Calculations on a Ta dopant on a Mo site adjacent to an O dopant on a S site in 2H-molybdenum disulphide (2H polytype, at the measured lattice, charge -1, Cs symmetry, atom: the defect's O, with 1 Ta and 2 Mo as neighbours) with DFT-r2SCAN yield an ω_E (stiffest axis, all other atoms clamped) of 524 cm⁻¹, a middle principal Einstein frequency of the atom with the rest of the lattice held fixed of 477 cm⁻¹ and a lowest vibrational wavenumber from the single-atom partial Hessian (all other atoms frozen) of 465 cm⁻¹.
Calculations on a Fe dopant on a Si site in alpha-quartz silica [P3221] (charge -2, spin 2, about C2 symmetry, nucleus: Fe with 4 O at 1.95 Å, part of the defect and with the most spin) with r2SCAN on HSE06 geometries yield a Voronoi atomic spin population ρ of 3.647 electrons.
Calculations on Fe on In's site in ZnInGaO4 [R3m] (ordered model, neutral, 5 unpaired electrons) with DFT-PBEsol yield an interatomic separation r(Fe-O) for the 3 O atoms closest to Fe of 2.04 Å, a Fe–O stretching force constant for the 3 nearest O neighbors of 1.9 eV/Å², an interatomic distance r between Fe and its 4th–5th closest O atoms of 2.12 Å, a bond-stretching force constant k between Fe and its 4th through 5th closest O atoms of 0.3 eV/Å², a Fe–O distance (6th nearest O atom) of 2.13 Å and a spring constant along the line from iron to the 6th closest oxygen atom of 0.3 eV/Å².
With DFT-r2SCAN, we obtain for an O atom (bonded to 3 Ga; 3.62 Å from the defect) at an O vacancy holding one H (charge +1; as H on metal; the missing O was bonded to 3 Ga; nearest metals Ga at 1.8 Å, Ga at 2.0 Å, Ga at 2.0 Å, Zn at 3.2 Å and Ga at 3.4 Å) in amorphous gallium zinc oxide with an atomic Ga:Zn ratio of 5:1 (remark: not checked against measurements; a learned potential made the glass; includes a lasting rearrangement of the glass; without the cell's charged background, about 0.2 eV higher per unit of positive charge; with the core hole its sign may differ) an O 1s binding energy shift without final-state effects, relative to the O average in the defect-free film of -0.68 eV and a defect-induced initial-state shift in the O 1s binding energy of the same atom of -0.46 eV.
With rev-vdW-DF2, we obtain for CHNH2(ads) on nitrogen-terminated ε-TaN(10-11) a shortest C-Ta distance (adsorbate C, surface Ta) of 2.23 Å, a shortest N-Ta distance (adsorbate N, surface Ta) of 2.19 Å, an intra-adsorbate C–H bond length of 1.10 Å, an intra-adsorbate C–N bond length of 1.48 Å and an intra-adsorbate N–H bond length of 1.02 Å.
Calculations on an O atom (bonded to 4 In at 2.11 to 2.23 Å) in In2O3 in the amorphous state (pristine, quenched model 1) with r2SCAN with semicore states (remark: such values missed their lab check; a learned potential made the glass; the sign means little, as η is near 1) yield a NQCC C_Q for ¹⁷O of -2.08 MHz.
With transition-state theory on optB88-vdW//r2SCAN+rVV10 (no better than guessing on published processes), we obtain for the initial uptake of MoCl5 after the inhibitor trimethoxy(propyl)silane (100 Pa; a layer with a one-molecule gap in each cell wherever it stays) on TiN(111) with a full O layer on the sites of the next N layer and one third of the O terminated by H, versus amorphous SiO2 (4.1 OH/nm²) (at 10 Pa precursor) (remark: r2SCAN+rVV10 missed its lab check on sticking probabilities; first steps on ideal surfaces, not a film's selectivity; one patch of a glass that a learned potential made; the slab has a lower form; this approach missed its lab check on selectivity; uptake on SiO2 may be too low; uptake on oxidised TiN is rough) a log₁₀ of the uptake selectivity ratio, oxidized TiN over SiO2, at 250 °C of 2.3, a log₁₀ of the uptake selectivity ratio, oxidized TiN over SiO2, at 400 °C of 2.9 and a log₁₀ of the uptake selectivity ratio, oxidized TiN over SiO2, at 550 °C of 1.0.
Calculations on a Zn atom (bonded to 5 O; 3.25 Å from the defect) at interstitial H (charge -1; as H on metal; nearest metals Zn at 1.6 Å, Zn at 1.7 Å, Zn at 2.9 Å, Ga at 3.0 Å and Zn at 3.2 Å) in amorphous gallium zinc oxide with an atomic Ga:Zn ratio of 1:2 with LAK on r2SCAN geometries (remark: such values missed their lab check; a learned potential made the glass; usually not the lowest form at this charge) yield a ⁶⁷Zn quadrupolar coupling constant C_Q of -30.0 MHz.
Calculations on a Si vacancy adjacent to a F dopant on a C site in 4H-silicon carbide [P63mc] (4H polytype, charge +2, spin 3/2, on the hexagonal site of Si and the quasi-cubic site of C, about Cs symmetry, nucleus: C with 4 Si at 1.87 to 1.90 Å, 2.91 Å from the atom with the most spin, mean of 2 alike) with r2SCAN on HSE06 geometries (remark: a state with opposed spins is lower; not HSE06's ground state; in a test radical the isotropic part was over 25% off the all-electron value) yield an isotropic ¹³C hyperfine coupling constant of 7.39 MHz and a ¹³C anisotropic hyperfine parameter b (A∥ = a + 2b) of 1.75 MHz.
With DFT-r2SCAN, we obtain for a Ga atom (bonded to 4 O; 3.93 Å from the defect) at interstitial H (charge -1; as H on metal; nearest metals Zn at 1.7 Å, Zn at 2.1 Å, Ga at 2.5 Å, In at 3.2 Å and Zn at 3.4 Å) in amorphous indium gallium zinc oxide with an atomic ratio of In:Ga:Zn = 1:3:2 (remark: not checked against measurements; a learned potential made the glass; usually not the lowest form at this charge; without the cell's charged background, about 0.2 eV higher per unit of positive charge; with the core hole its sign may differ) a Ga 1s binding energy shift without final-state effects, relative to the Ga average in the defect-free film of -0.06 eV and a defect-induced initial-state shift in the Ga 1s binding energy of the same atom of 0.00 eV.
Calculations on [1-100] symmetric tilt grain boundary with (1 1 -2 10) boundary plane in hcp Ru with DFT-r2SCAN (remark: not checked against measurements) yield a work of separation of 4.46 J/m^2.
With scalar-relativistic r2SCAN, we obtain for the isolated neutral Li–Mo diatomic system (lowest state identified, negative values mean the molybdenum end is negative) a μ at 2.4 Å separation of -1.80 D.